Calculated properties

With rev-vdW-DF2, we obtain for Ag_Ru in the outermost atomic layer of Ru(10-10) a vertical offset of Ag above the highest atoms of the clean substrate of 0.37 Å, an Ag displacement from the ideal lattice site of 0.37 Å, a shortest d(Ag–Ru) of 2.76 Å, a Bader effective charge of Ag of -0.11 e and a maximum relaxation distance of any host atom of 0.07 Å.
With rev-vdW-DF2, we obtain for Ag in place of one W atom 3.1 Å below the W(100) surface a vertical offset of Ag above the highest atoms of the clean substrate of -3.09 Å, an Ag displacement from the ideal lattice site of 0.04 Å, a shortest d(Ag–W) of 2.73 Å, a Bader effective charge of Ag of -0.47 e and a maximum relaxation distance of any host atom of 0.06 Å.